| formula | symmetry | system | functional | remark | calculated band gap [eV] | experimental value |
|---|---|---|---|---|---|---|
| Au₃CsSe₂ | P-3m1, no. 164 | -2.25% biaxial strain in the (10-10) plane | HSE06@PBE | doubtful: the k-points may have missed a band edge, or a crossing of bands | 1.96 | - |
| PbZrO3 | Amm2 | - | HSE06 hybrid DFT | - | 3.68 | - |
| ordered LiTa₀.₅Nb₀.₅O₃ | R-3, no. 148 | at 5 GPa | HSE06@PBE | - | 4.84 | - |
| CGe₂Si₂Sn | P3m1, no. 156 | at 8 GPa | DFT (PBEsol) | - | 0.00 | - |
| MoTaW₂ | P2/m, no. 10 | +2% uniaxial strain along [010] | r2SCAN meta-GGA | - | 0.00 | - |
| polar orthorhombic zirconium oxide | - | +2.4% uniaxial strain along [100] | HSE06@PBE | - | 5.88 | unstrained ZrO2 (phase not stated): band gap 5.8 eV (indirect) |
| NbS₂Te₂W | P-6m2, no. 187 | +0.75% shear strain between [11-20] and [0001] | rev-vdW-DF2 | - | 0.00 | - |
| Sn2GeSi5 | Pm | +1.5% biaxial strain in the (100) plane | B3PW91 | - | 0.99 | - |
| MoN₂Ru | R-3m, no. 166 | - | r2SCAN meta-GGA | - | 0.00 | - |
| Pb2SnTiO6 | Amm2 | - | HSEsol | - | 3.13 | - |
| Ba₂Bi₂O₅ | P2₁/c, no. 14 | - | r2SCAN meta-GGA | - | 2.30 | - |
| BrCl₂PbTl | Pmma, no. 51 | at 1.5 GPa | HSE06@PBE | - | 2.49 | - |